Compound; Symmetry; System; Theory; Result
Ni6PtMn; P4/mmm, No. 123; -; PBE; "density of states N(E) averaged over approximately EF ± 0.2 eV 1.483 states/eV per atom; spin polarization near EF -34.46 %; maximum local spin moment 3.100 μB"
Nb3Zr2C2N3; I4mm, No. 107; +3% biaxial strain parallel to (100); PET-MAD-S 1.6 (machine-learned potential); mean atomic volume 12.1 Å³/atom